Calculated properties

At the r²SCAN+U level, the (11-20) surface of La2MgVO6 (space group R-3) (ending in O over O and O) shows an occupied surface-state level above the bulk VBM of 0.18 eV and a directionally averaged tensile surface stress of 1.3 N/m.
At the r2SCAN level, the (01-12) surface of BaZr(BO3)2 (space group R-3c) (ending in O over half a plane of Ba and B) shows an occupied surface-state level above the bulk VBM of 0.60 eV and a directionally averaged tensile surface stress of 0.6 N/m.
According to r2SCAN, the (001) surface of La4Al2O9 (space group P21/c) (ending in 2 O over La, La, O, half a plane of O and Al) has an occupied surface-state level above the bulk VBM of 0.76 eV, a surface LUMO depth below the bulk conduction band minimum of 0.29 eV and a directionally averaged tensile surface stress of 0.7 N/m.
According to r2SCAN, a MgBa2C6O6N6(01-12) slab (space group R-3) (top layer O (out of CO), then Ba, C (out of CO) and N) has an occupied surface-state level above the bulk VBM of 0.59 eV and a directionally averaged tensile surface stress of 1.5 N/m.